First-principles data

Q: What does r2SCAN give for LaRhPt4 (Cmmm)?
A: The field gradient Vzz (Rh) is -2.24 ×10²¹ V/m² and the field gradient's asymmetry (Rh) is 0.58.

Task: estimate the r2SCAN+U result for MgCoP4O12 (C2/c, monoclinic) (at 300 K).
Answer: four phonon percent of heat carrying phonons scattering 20 and tunnelling percent of conductivity 16

Q: What does r2SCAN+rVV10 with HSE06 band edges give for a BiTeCl/PtO2 van der Waals heterostructure?
A: The electron barrier from the lower sheet into the upper is -1.119 eV.

Q: What does r2SCAN give for CsHgBeF6 (C2, monoclinic)?
A: The field gradient Vzz (Hg) is -10.2 ×10²¹ V/m² and the field gradient's asymmetry (Hg) is 0.33.

Task: estimate the r2SCAN result for BaIrAl3 (Imma).
Answer: field gradient Vzz (Ir) -12.4 ×10²¹ V/m² and field gradient's asymmetry (Ir) 0.92

Q: What does r2SCAN+rVV10 give for I-42d SiO2(101) on F-43m GaN(110)?
A: The work of separation is 1.90 J/m² and the interface dipole is 1.02 eV.

Task: estimate the r2SCAN+rVV10 with HSE06 band edges result for a BiClTe/SnS2 van der Waals heterostructure.
Answer: electron barrier from the lower sheet into the upper 0.340 eV

Task: estimate the r2SCAN result for K2NaIrF6 (I4/m, tetragonal).
Answer: field gradient Vzz (Ir) 0.90 ×10²¹ V/m², field gradient's asymmetry (Ir) 0.00, quadrupole coupling size (Ir) 17.8 MHz and highest NQR line (Ir) 8.92 MHz

Task: estimate the r2SCAN result for Y5Tl3 (P63/mcm, hexagonal).
Answer: width of hyperbolic range 0.00 eV

Task: estimate the r2SCAN with HSE06 band edges result for a Ge-on-At antisite defect in GeAt4O12 (P-1, triclinic) (site 2i at 0.01 0.72 0.33, in equilibrium with the phases into which the crystal would decompose).
Answer: formation energy with Fermi level in mid gap 1.68 eV

Task: estimate the r2SCAN result for amorphous Fe71Ti10B19 (at.%) (remark: a learned potential made the glass; the density missed its lab check).
Answer: Young's modulus 165.362 GPa, mean coordination by solid-angle shells 12.135 and mean bond length by solid-angle shells 2.503 Å

Task: estimate the r2SCAN result for KV5Se8 (Cm).
Answer: Curie Weiss temperature 588 K

Q: What does HSE06 + SOC give for free holes in Bi2MgSe4 (R-3m, rhombohedral)?
A: The highest power factor over relaxation time (600 K) is 9.6 ×10¹⁰ W/(m K² s) and the highest power factor over relaxation time (900 K) is 29 ×10¹⁰ W/(m K² s).

Q: What does r2SCAN with HSE06 band edges give for Mg on Ga's site in Lu3Ga5O12 (Ia-3d) (site 16a at 0 0 0, in the growth that favours it most) (remark: further charges may be stable)?
A: The formation energy with Fermi level in mid gap is 0.28 eV.

Task: estimate the r2SCAN result for AgAu4Ga2 (C2/m, monoclinic).
Answer: field gradient's asymmetry (Ag) 0.24, field gradient Vzz (Au) -13.8 ×10²¹ V/m², field gradient's asymmetry (Au) 0.38, quadrupole coupling size (Au) 183 MHz and highest NQR line (Au) 93.7 MHz

Q: What does r2SCAN give for Ca2NiAu (Amm2)?
A: The field gradient Vzz (Au) is 17.0 ×10²¹ V/m² and the field gradient's asymmetry (Au) is 0.70.